Computed values

## clean Rh(111), surface Rh atom (bonded to 9 Rh, and to Cl of the adsorbate; level with the adsorbate-free surface's top heavy atom; one of 6 alike) beside reacted InCl3 (split into ClIn (on Rh) and 2 × Cl (on Rh)), 1.01 nm⁻² coverage
r2SCAN on r2SCAN+rVV10 geometries results
remark: other products may be lower
ground-state partial charge on Rh from Bader analysis: 0.07 e
QTAIM charge of Rh in the presence of the core hole, including the hole's charge: -0.05 e
spread of the Rh 3d5/2 initial-state shifts across like atoms (highest minus lowest): 0.10 eV